First-principles data

[r2SCAN+rVV10//rev-vdW-DF2] SiH2I2* → SiH2I* + I* on Mo(321) (remark: the same calculation in rev-vdW-DF2 missed its lab check; it probably has a faster way to split; no saddle, as the path falls straight to the products; a reactant or product has no intact minimum; further bonds break past the saddle): apparent barrier along the proposed path, referenced to the gas-phase reactant = -4.68 eV
[PBEsol on HSE06 geometries] 4H-carborundum, native Si interstitial, 4H polytype, charge -1, spin 1/2, about C1 symmetry, nucleus: Si with 4 C at 1.83 to 1.90 Å, 2.76 Å from the atom with the most spin (remark: this charge is never the stable one; the isotropic part lacks core polarization): isotropic hyperfine constant a(²⁹Si) = -22.4 MHz, axial component b of the ²⁹Si hyperfine tensor (A∥ = a + 2b) = -1.36 MHz
[r2SCAN+rVV10//rev-vdW-DF2] step in which adsorbed NH3 and adsorbed O react to give adsorbed NH2 and adsorbed OH on Al/Sc-terminated Al3Sc(111) (remark: not checked against measurements): surface reaction energy ΔE, each adsorbate in its own cell = 0.66 eV
[PBEsol at r2SCAN's lattice] monoclinic indium gallium zinc oxide [P2/m], O-site N next to O-site N, Ga and Zn ordered in rows, charge +2, C1 symmetry, local vibrational mode: the only one, mainly a stretch of N-N (remark: its lab check passed, but had no case like this; the ground state's spin is unsure): ω_harm = 1341 cm-1
[rev-vdW-DF2] Al/Ni-terminated NiAl(110) with adsorbed CH2CHCHC: Bader charge on the adsorbate (net) = -1.28 e, ΔΦ upon adsorption (1 adsorbate per 0.94 nm²) = -0.35 eV, highest unscaled harmonic adsorbate frequency ω_max = 3141 cm-1
[r2SCAN meta-GGA] cubic tantalum metal [Im-3m], freestanding 0.47 nm thick membrane with (110) surface orientation, made, 2 atomic layers thick, [001] transport direction, T = 300 K (remark: not checked against measurements): ballistic Landauer conductance per unit width at μ − E_F = -0.2 eV = 13.2 G₀/nm, ballistic Landauer conductance per unit width at μ − E_F = -0.1 eV = 13.8 G₀/nm, ballistic Landauer conductance per unit width at μ − E_F = +0.1 eV = 12.7 G₀/nm, ballistic Landauer conductance per unit width at μ − E_F = +0.2 eV = 11.4 G₀/nm
[transition-state theory on RPBE//r2SCAN+rVV10] bare Rh(111), reaction OH* → O* + H* (ligand's decomposition on a metal; following H2O → OH* + H), 0.99 nm² cell (remark: its electronic state is in doubt; r2SCAN+rVV10's magnetism here may be an artefact): log10 of k in 1/s for the activated step at a temperature of 100 °C = 1.9, log10 of k in 1/s for the activated step at a temperature of 200 °C = 4.3, log10 of k in 1/s for the activated step at a temperature of 300 °C = 5.9, log10 of k in 1/s for the activated step at a temperature of 400 °C = 7.0
[r2SCAN meta-GGA] amorphous In-Ga-Zn oxide (In:Ga:Zn = 5:1:6), O atom (bonded to 2 In and 2 Zn; 3.66 Å from the defect) at an O vacancy holding one H (charge +1; as H on metal; the missing O was bonded to 2 In and 2 Zn; nearest metals Zn at 2.0 Å, In at 2.3 Å, Zn at 2.4 Å, In at 2.5 Å and Zn at 2.9 Å) (remark: such values missed their lab check; a learned potential made the glass): NQCC C_Q for ¹⁷O = 1.64 MHz, EFG asymmetry parameter η = 0.74
[LAK on r2SCAN geometries] a-In–Ga–Zn–O with cation ratio In:Ga:Zn = 10:1:1, In atom (neighbours O at 2.04, 2.07, 2.11 and 2.14 Å; nearest metal Ga at 3.26 Å; 2.46 Å from the defect) at an O vacancy (charge +1; the missing O was bonded to 3 In and 1 Ga; nearest metals Ga at 1.9 Å, In at 2.3 Å, In at 2.5 Å, In at 2.8 Å and In at 3.5 Å) (remark: not checked against measurements; a learned potential made the glass; the isotropic part lacks core polarization; this form is never the stable one in HSE06): ¹¹⁵In isotropic hyperfine coupling constant = 83.0 MHz, smallest-magnitude principal value of the ¹¹⁵In hyperfine tensor = 72.0 MHz, second-strongest principal hyperfine coupling to the indium-115 nucleus = 74.0 MHz, ¹¹⁵In A-tensor principal value (largest by absolute value) = 103 MHz
[G0W0@r2SCAN + r2SCAN relaxation energies] monoclinic Al7BN8 [Cm], interstitial Mg, ordered alloy (remark: a lower state may be missing; the guest may have taken a host atom's site; the carriers may be the host's own; the host's gap may be too narrow; not converged with the cell's size; not checked against measurements): E(+/2+) - E_VBM = 3.33 eV, E(0/+) - E_VBM = 3.31 eV
[transition-state theory on rev-vdW-DF2//r2SCAN+rVV10 (no better than guessing on published processes)] clean W(110) surface versus an a-SiO2 surface with 4.1 OH groups per nm², initial uptake of (cyclopentadienyl)tris(dimethylamido)hafnium after the inhibitor acetic acid (100 Pa; a full layer wherever it stays), 10 Pa precursor partial pressure (remark: this method missed its lab check on sticking probabilities; first steps on ideal surfaces, not a film's selectivity; one patch of a glass that a learned potential made; the slab has a lower form; this approach missed its lab check on selectivity; uptake on SiO2 may be too low; uptake on W(110) is rough): log10 of the ratio of the uptake rate on W(110) to that on SiO2 at 150 °C = -44.4
[HSE06-D3(BJ)//r2SCAN+rVV10] tetragonal α-cristobalite SiO2(101) slab covered by 2.4 OSi(CH3)3 and 2.4 OH per nm², etch step (*O)Si(CH3)3 + HF(g) + NH3(g) → (*O)SiF(CH3)2 + CH4(g) + NH3(g) (HF replacing CH3, with NH3 as the proton's relay), lateral cell area of 1.63 nm² (remark: r2SCAN+rVV10 missed its lab check on barriers; a higher saddle may lie on the way): activation energy from the adsorbed state = 2.25 eV, relative energy of the transition state, with the separated reactants as zero = 0.83 eV, reverse activation energy from the adsorbed products = 3.20 eV
[optB88-vdW//rev-vdW-DF2] layer of adsorbed NH3 on Mo/Si-terminated tetragonal MoSi2(110), simulation cell of 1.25 nm² in the surface plane (remark: not checked against measurements; a forced packing, past saturation; the program warned about an electronic state): ΔE_ads per adsorbate (mean, 6.4 nm^-2, negative = exothermic) = -0.73 eV, ΔE_ads per adsorbate (mean, 7.2 nm^-2, negative = exothermic) = -0.61 eV
[r2SCAN meta-GGA] a-In–Ga–Zn–O with cation ratio In:Ga:Zn = 3:2:1, Zn atom (neighbours O at 1.90, 2.05 and 2.07 Å; H at 1.74 Å; nearest metal Zn at 2.83 Å; 1.74 Å from the defect) at an O vacancy holding one H (charge 0; as H on metal; the missing O was bonded to 1 In, 1 Ga and 1 Zn; nearest metals Ga at 1.9 Å, In at 2.0 Å, Zn at 2.3 Å, In at 2.8 Å and Ga at 3.0 Å) (remark: a learned potential made the glass; it may ionize in a larger cell; this form is never the stable one in HSE06): spin-up minus spin-down s-electron count in the atomic PAW sphere = 0.008 electrons, atomic p spin population (PAW sphere) = 0.008 electrons, local d spin magnetization in the PAW sphere = 0.003 electrons
[r2SCAN-D4//ωB97X-D3(BJ)] unimolecular gas-phase decomposition of TiCl(OH) to TiCl + OH (remark: not checked against measurements): bond dissociation energy at 0 K = 5.17 eV
[harmonic transition-state theory on rev-vdW-DF2] Ru(cyclo-C(CHCH3)CHCHCHCHCH)* → Ru* + cyclo-C(CHCH3)CHCHCHCHCH* on Ru(0001) (remark: this method missed its lab check on barriers): decadic logarithm of the forward rate coefficient in s⁻¹ at 200 °C = 8.7, decadic logarithm of the forward rate coefficient in s⁻¹ at 300 °C = 9.3, decadic logarithm of the forward rate coefficient in s⁻¹ at 400 °C = 9.8, log10 of the reverse reaction rate per site in s⁻¹ at unit coverages and 300 °C = 6.0